First-principles data

| Formula | Case | Theory | Remark | Result |
|---|---|---|---|---|
| hydroxylated hexagonal La2O3(0001), with 10.0 OH per nm² | C atom (in C9H17N2Zr; bonded to 3 H and N; one of 4 alike) of the adsorbed product of the step O-H* + ZrCp(NMe2)3 → O-Zr(C5H5)(NMe2)2* + HNMe2, coverage 0.83 per nm² | r2SCAN ΔSCF on r2SCAN+rVV10 geometries | its lab check passed, but had no case like this; one of several forms of this termination; the surface is metastable, as it has a lower form; the product may have lower forms; a little less sure, as it converged slowly | carbon 1s ionisation energy referred to the adsorbate-free surface's vacuum level after calibration against a single measured line 289.11 eV |
| gaseous AsH2Br | name: bromoarsine | CCSD(T)//ωB97X-D3(BJ) | not checked against measurements | AIE 9.65 eV; EA (adiabatic) 1.08 eV; vertical electron detachment energy of the anion 2.24 eV |
| surface reaction Ir(PF3)2_ads → Ir(PF3)_ads + PF3_ads over Ir(111) | - | rev-vdW-DF2 | the saddle has no imaginary mode on a rigid slab | iridium-phosphorus distance in the activated complex (bond being broken) 2.87 Å; net Bader charge on the adsorbate in the activated complex 0.09 e; ZPE correction to Ea,fwd -0.01 eV |
| amorphous organosilicate dielectric (SiCOH) with a CH2 bridge fraction of 0.25 (model composition Si32C16O48H32) | reaction Si-O + H2O → Si-OH + H-O of one molecule with one Si-O bond, at one 1.63 Å bond picked as typical, with the attacked Si bonded to 4 O, and the leaving O to 2 Si at an angle of 144° to the bond, at the transition state | r2SCAN+rVV10 | the glass is a bond-switching model | partial charge of the attacked silicon from Bader analysis 3.26 e; Bader effective charge of the departing O atom -1.53 e; net Bader charge on the reacting molecule's O -1.44 e; QTAIM charge of the transferred H atom 0.67 e |